DFT results

We ran r2SCAN+rVV10 on stannite CdCu2SiTe4 [I-42m, #121] and found that its density ρ is 5.86 g/cm³, its ΔE vs. competing phases is 8 meV/atom and its crystal binding energy relative to isolated atoms is 3.26 eV per atom. Measurements on it find a density of 5.8811 g/cm³ (tetragonal, calculated from X-ray cell).
We ran r2SCAN+rVV10 on Sn2CaP2 [P6_3/mmc, #194] and found that its density ρ is 3.93 g/cm³, its ΔE vs. competing phases is 58 meV/atom and its crystal binding energy relative to isolated atoms is 3.80 eV per atom.
When CaNb2O21P6 [C2/m, #12] is calculated with r2SCAN meta-GGA, the density ρ is 2.83 g/cm³, the ΔE vs. competing phases is -6 meV/atom and the crystal binding energy relative to isolated atoms is 5.75 eV per atom.
We ran r2SCAN meta-GGA on In3Y6O2 [I4/mmm, #139] and found that its density ρ is 5.58 g/cm³, its ΔE vs. competing phases is 88 meV/atom, its crystal binding energy relative to isolated atoms is 4.91 eV per atom and its Fermi-level density of states is 0.41 per eV per atom.
When CuIn3Se5 [P1] is calculated with r2SCAN meta-GGA, the density ρ is 5.41 g/cm³, the ΔE vs. competing phases is 5 meV/atom and the crystal binding energy relative to isolated atoms is 3.27 eV per atom.
We ran r2SCAN+rVV10 on Ag2AsS2 [Pc, #7] and found that its density ρ is 5.64 g/cm³, its ΔE vs. competing phases is -9 meV/atom and its crystal binding energy relative to isolated atoms is 3.27 eV per atom. Experiment gives it a density of 5.61 g/cm³ (dervillite).
We ran r2SCAN meta-GGA on alpha-NaFeO2-type SrHfN2 [R-3m] and found that its density ρ is 8.56 g/cm³, its ΔE vs. competing phases is 17 meV/atom and its crystal binding energy relative to isolated atoms is 6.03 eV per atom.
When Pt2KSe3 [R-3m, #166] is calculated with r2SCAN+rVV10, the density ρ is 7.41 g/cm³, the ΔE vs. competing phases is -37 meV/atom and the crystal binding energy relative to isolated atoms is 4.24 eV per atom.
We ran r2SCAN+rVV10 on Pr3KTe4 [P6_3/mmc, #194] and found that its density ρ is 5.77 g/cm³, its ΔE vs. competing phases is 5 meV/atom and its Fermi-level density of states is 0.42 per eV per atom.
We ran r2SCAN+rVV10 on Zn2CdS3 [Cc, #9] and found that its density ρ is 4.46 g/cm³, its ΔE vs. competing phases is 9 meV/atom and its crystal binding energy relative to isolated atoms is 3.21 eV per atom.
We ran r2SCAN+rVV10 on Li2Sr2Nb3O10 [I4/mmm] and found that its density ρ is 5.09 g/cm³, its ΔE vs. competing phases is 9 meV/atom, its crystal binding energy relative to isolated atoms is 6.32 eV per atom and its Fermi-level density of states is 0.19 per eV per atom.
We ran r2SCAN+rVV10 on InCdAsS [P3m1, #156] and found that its density ρ is 5.20 g/cm³, its ΔE vs. competing phases is 21 meV/atom and its crystal binding energy relative to isolated atoms is 3.08 eV per atom.